Task: estimate the r²SCAN result for BaTaTeO6 [P-31c].
Answer: interband ε2 (0.5 eV) 0.00, interband ε2 (0.75 eV) 0.00, interband ε2 (1 eV) 0.00, interband ε2 (1.25 eV) 0.00, interband ε2 (1.5 eV) 0.00 and interband ε2 (2 eV) 0.00

Q: What does r²SCAN+rVV10 give for trigonal SrEuAu2Sb2 [P-3m1]?
A: The interband ε2 (0.5 eV) is 17, the interband ε2 (0.75 eV) is 17, the interband ε2 (1 eV) is 11, the interband ε2 (1.25 eV) is 8.1, the interband ε2 (1.5 eV) is 7.0 and the interband ε2 (2 eV) is 23.

Task: estimate the r²SCAN result for tetragonal LaPd2As2 [I4/mmm].
Answer: interband ε2 (0.5 eV) 27, interband ε2 (0.75 eV) 29, interband ε2 (1 eV) 30, interband ε2 (1.25 eV) 23, interband ε2 (1.5 eV) 19 and interband ε2 (2 eV) 12

Q: What does r²SCAN give for rhombohedral LaMg2Zn2Sn2 [R-3m]?
A: The interband ε2 (3 eV) is 18 and the interband ε2 (5 eV) is 4.1.

Q: What does r²SCAN give for monoclinic LaAcCuS4 [P21/m]?
A: The interband ε2 (3 eV) is 2.9 and the interband ε2 (5 eV) is 7.6.

Task: estimate the r²SCAN result for hexagonal ScCd3 [P63/mmc].
Answer: interband ε2 (3 eV) 9.2 and interband ε2 (5 eV) 6.3

Q: What does r²SCAN give for CsAg2Hg2F7 [I4/mmm]?
A: The interband ε2 (3 eV) is 0.53 and the interband ε2 (5 eV) is 1.7.

Task: estimate the r²SCAN result for Sr4InGa2 [R-3m].
Answer: interband ε2 (3 eV) 4.9 and interband ε2 (5 eV) 4.3